a photodiode's simulation (drift-diffusion, with HSE06's gap and AMSET on r2SCAN's bands) run on Ga2AlN3 (space group #36), wavelength: 266, thickness: 1000, diameter: 30, bias: 2, gap: HSE06, bands: semilocal finished: photodiode 3 dB bandwidth = 42.15 GHz, photodiode quantum efficiency (QE) at 266 nm = 100 %, product of 3 dB bandwidth and QE = 42.14 GHz, saturation photocurrent density = 6519.2 A/cm²
a photodiode's simulation (drift-diffusion, with HSE06's gap and AMSET on r2SCAN's bands) run on KLiO (space group #129), wavelength: 193, thickness: 1000, diameter: 30, bias: 2, gap: HSE06, bands: semilocal finished: photodiode 3 dB bandwidth = 6.57 GHz, photodiode quantum efficiency (QE) at 193 nm = 100 %, product of 3 dB bandwidth and QE = 6.57 GHz, saturation photocurrent density = 704.7 A/cm²
a photodiode's simulation (drift-diffusion, with G0W0's gap and AMSET on r2SCAN's bands) run on GaAl2N3 (space group #36), wavelength: 213, thickness: 1000, diameter: 30, bias: 2, gap: G0W0, bands: semilocal finished: photodiode 3 dB bandwidth = 42.95 GHz, photodiode quantum efficiency (QE) at 213 nm = 100 %, product of 3 dB bandwidth and QE = 42.94 GHz, saturation photocurrent density = 7735.4 A/cm²